DFT results

potassium yttrium sulfide KYS2 [#166], (11-20) biaxial strain, ε_∥ = +2%, ε_⊥ = 0 | r²SCAN | energy difference ΔE with respect to the unstrained lattice 6.884 meV atom⁻¹ | mean in-plane stress σ_∥ (positive = tensile) 2.036 GPa
ferroelectric LiTaO3 [#161], (10-10) biaxial strain, ε_∥ = +1.6%, ε_⊥ = 0 | PBEsol | energy difference ΔE with respect to the unstrained lattice 5.353 meV atom⁻¹ | mean in-plane stress σ_∥ (positive = tensile) 4.902 GPa
cadmium mercury zinc telluride CdHg2ZnTe4 [#115], +2% isotropic strain within the (110) plane | GAM | energy difference ΔE with respect to the unstrained lattice 2.677 meV atom⁻¹ | mean in-plane stress σ_∥ (positive = tensile) 0.669 GPa
rock-salt ZrC [#225], uniaxially strained by -2% along [111] | CHGNet 0.3.0 (machine-learned potential) | energy difference ΔE with respect to the unstrained lattice 4.292 meV atom⁻¹ | uniaxial normal stress (compression negative) -4.515 GPa
KPtO6I [#149], +0.75% isotropic strain within the (11-20) plane | MACE-MPA-0+D3(BJ) (machine-learned potential) | energy difference ΔE with respect to the unstrained lattice 0.510 meV atom⁻¹ | mean in-plane stress σ_∥ (positive = tensile) 0.688 GPa
Cd2Hg2ZnS5 [R3m], +1.5% biaxial strain in the (0001) plane | PET-OMAD-S (machine-learned potential) | energy difference ΔE with respect to the unstrained lattice 3.223 meV atom⁻¹ | mean in-plane stress σ_∥ (positive = tensile) 1.410 GPa
α-As2Se3, -3% uniaxial deformation along [001], cell otherwise fixed | r²SCAN+rVV10 | energy difference ΔE with respect to the unstrained lattice 6.879 meV atom⁻¹ | uniaxial normal stress (compression negative) -2.910 GPa
lanthanum manganese cobalt silicide La2MnCoSi6 [#38], -1.5% isotropic strain within the (001) plane | MACE-MPA-0 (machine-learned potential) | energy difference ΔE with respect to the unstrained lattice 4.467 meV atom⁻¹ | mean in-plane stress σ_∥ (positive = tensile) -2.841 GPa
gallium tantalum oxide GaTaO4 [#65], uniaxially strained by +1% along [010] | SevenNet-l3i5 (machine-learned potential) | energy difference ΔE with respect to the unstrained lattice 0.608 meV atom⁻¹ | uniaxial normal stress (compression negative) 1.705 GPa
cesium gold copper arsenide Cs4AuCuAs2 [#12], uniaxially strained by -1.5% along [100] | PET-MAD-S 1.6 (machine-learned potential) | energy difference ΔE with respect to the unstrained lattice 0.595 meV atom⁻¹ | uniaxial normal stress (compression negative) -0.345 GPa
gallium aluminum phosphide GaAl4P5 [#82], -0.5% isotropic strain within the (110) plane | PET-MAD-S 1.6 (machine-learned potential) | energy difference ΔE with respect to the unstrained lattice 0.516 meV atom⁻¹ | mean in-plane stress σ_∥ (positive = tensile) -0.786 GPa
Cd3ZnSe3Te [#6], -2.4% isotropic strain within the (010) plane | Stillinger-Weber (force field) | energy difference ΔE with respect to the unstrained lattice 10.74 meV atom⁻¹ | mean in-plane stress σ_∥ (positive = tensile) -2.608 GPa
rock-salt SrO, (001) biaxial strain, ε_∥ = +1.6%, ε_⊥ = 0 | LDA | energy difference ΔE with respect to the unstrained lattice 5.931 meV atom⁻¹ | mean in-plane stress σ_∥ (positive = tensile) 3.762 GPa
In3Al2PSb4 [#160], +2% isotropic strain within the (0001) plane | optB88-vdW | energy difference ΔE with respect to the unstrained lattice 7.365 meV atom⁻¹ | mean in-plane stress σ_∥ (positive = tensile) 1.766 GPa
CaSb2SnO6 [#146], [1-100], [0001] shear strain component = +1.5% | rMS-RPBEl (remark: doubtful) | energy difference ΔE with respect to the unstrained lattice -0.093 meV atom⁻¹ | shear component of the stress tensor 0.212 GPa
beta-Sn [I41/amd], -1.2% biaxial strain in the (100) plane | GFN1-xTB (tight binding) (remark: doubtful) | energy difference ΔE with respect to the unstrained lattice -95.56 meV atom⁻¹ | mean in-plane stress σ_∥ (positive = tensile) 1.233 GPa
cadmium hafnium oxide Cd2HfO4 [#12], +0.75% isotropic strain within the (001) plane | r²SCAN | energy difference ΔE with respect to the unstrained lattice 0.668 meV atom⁻¹ | mean in-plane stress σ_∥ (positive = tensile) 1.040 GPa
cubic Sr2Si [Fm-3m], -0.8% biaxial strain in the (001) plane | GAM | energy difference ΔE with respect to the unstrained lattice 1.586 meV atom⁻¹ | mean in-plane stress σ_∥ (positive = tensile) -0.605 GPa
CdCN2 [#166], uniaxially strained by -0.75% along [1-100] | PET-OMat-S (machine-learned potential) | energy difference ΔE with respect to the unstrained lattice 0.190 meV atom⁻¹ | uniaxial normal stress (compression negative) -0.599 GPa
molybdenum aluminum boride MoAlB4 [#191], uniaxially strained by -1.6% along [1-100] | PET-OMat-S (machine-learned potential) | energy difference ΔE with respect to the unstrained lattice 3.885 meV atom⁻¹ | uniaxial normal stress (compression negative) -9.426 GPa
BaSrSn2N4 [I-4], +0.5% uniaxial strain along [110] | PBEsol | energy difference ΔE with respect to the unstrained lattice 0.040 meV atom⁻¹ | uniaxial normal stress (compression negative) 0.149 GPa
Ta3Nb3As3Sb2P [#5], -0.75% isotropic strain within the (001) plane | r²SCAN+SOC | energy difference ΔE with respect to the unstrained lattice 2.467 meV atom⁻¹ | mean in-plane stress σ_∥ (positive = tensile) -2.900 GPa
α-Bi2Se3, uniaxially strained by -1.2% along [11-20] | GFN1-xTB (tight binding) | energy difference ΔE with respect to the unstrained lattice 0.607 meV atom⁻¹ | uniaxial normal stress (compression negative) -0.620 GPa
CuAu-type CuInS2, +1% isotropic strain within the (001) plane | PET-MAD-S 1.6+D3(BJ) (machine-learned potential) | energy difference ΔE with respect to the unstrained lattice 0.868 meV atom⁻¹ | mean in-plane stress σ_∥ (positive = tensile) 0.662 GPa
Ag3AsO4 [P-43n], +3% biaxial strain in the (001) plane, other dimensions held | PET-OMAD-S (machine-learned potential) | energy difference ΔE with respect to the unstrained lattice 12.22 meV atom⁻¹ | mean in-plane stress σ_∥ (positive = tensile) 4.016 GPa
BaScSiF [#129], -1.5% isotropic strain within the (100) plane | MACE-MPA-0 (machine-learned potential) | energy difference ΔE with respect to the unstrained lattice 2.724 meV atom⁻¹ | mean in-plane stress σ_∥ (positive = tensile) -1.167 GPa
rutile SnO2 [P42/mnm], +3.6% biaxial strain in the (110) plane, other dimensions held | PBEsol | energy difference ΔE with respect to the unstrained lattice 46.48 meV atom⁻¹ | mean in-plane stress σ_∥ (positive = tensile) 15.63 GPa
Fe2PtPd intermetallic [#123], (001) biaxial strain, ε_∥ = +2.4%, ε_⊥ = 0 | SevenNet-l3i5 (machine-learned potential) | energy difference ΔE with respect to the unstrained lattice 17.35 meV atom⁻¹ | mean in-plane stress σ_∥ (positive = tensile) 8.133 GPa
magnesium telluride MgTe [#216], [001], [110] shear strain component = +2.25% | PBEsol | energy difference ΔE with respect to the unstrained lattice 0.865 meV atom⁻¹ | shear component of the stress tensor 0.370 GPa
LaLuCu2O2Se2 [#99], uniaxially strained by -0.8% along [100] | PBEsol | energy difference ΔE with respect to the unstrained lattice 0.473 meV atom⁻¹ | uniaxial normal stress (compression negative) -1.155 GPa
cadmium mercury zinc sulfide CdHgZn2S4 [#160], uniaxially strained by -4.5% along [11-20] | MACE-MPA-0 (machine-learned potential) | energy difference ΔE with respect to the unstrained lattice 8.927 meV atom⁻¹ | uniaxial normal stress (compression negative) -2.759 GPa
InSbS3 [C2/m], +0.5% biaxial strain in the (100) plane | r²SCAN+D3(BJ) | energy difference ΔE with respect to the unstrained lattice 0.413 meV atom⁻¹ | mean in-plane stress σ_∥ (positive = tensile) 0.541 GPa